r²SCAN run on Zr3Te in P4/mmm finished: mean Bader charge (Zr) = 0.44 e, mean Bader charge (Te) = -1.33 e
r²SCAN run on PaCoAu in Cmcm finished: mean Bader charge (Pa) = 1.43 e, mean Bader charge (Co) = -0.80 e, mean Bader charge (Au) = -0.63 e